Compound  Space group  Functional  Result
NbBi intermetallic  #51  r2SCAN+rVV10  nearest neighbours (Nb–Nb) 2.81 Å; nearest neighbours (Nb–Bi) 2.88 Å
NiAs-type cobalt monoselenide  #194  DFT-r2SCAN  nearest neighbours (Co–Se) 2.52 Å